DFT results

Compound  Space group  Method  Average volume per atom [A^3/atom]
tantalum niobium antimonide TaNb4Sb4  #87  r2SCAN+rVV10  21.1